First-principles data

formula, case, method, result
single Cs atom on unsupported 1H-phase MoTe2 monolayer with one substitutional O at an upper-face Te site, "relaxed adsorption geometry, approach from above", r2SCAN+rVV10, "net atomic charge of Cs from Bader analysis 0.86 e; Hirshfeld atomic spin moment, Cs 0.00 μ_B; total magnetic moment 1 μ_B; shortest Cs–O interatomic distance 2.80 angstrom; shortest Cs–Te interatomic distance 3.92 angstrom; shortest Cs–Mo interatomic distance 4.14 angstrom"
one Cs adatom on free-standing monolayer 1H-MoS2 with one Mo replaced by Nb, at its adsorption site, r2SCAN+rVV10, "net atomic charge of Cs from Bader analysis 0.91 e; Hirshfeld atomic spin moment, Cs 0.00 μ_B; total magnetic moment 0.0 μ_B; shortest Cs–S interatomic distance 3.38 angstrom"